r2SCAN predicts that a defect pair of Hf replacing Y and Si replacing Y in bixbyite Y2O3 (charge state -2, C1 symmetry) has a mean Si–O distance (defect Si to 2 O neighbours) of 1.781 Å and a net μ_spin of 0 μ_B.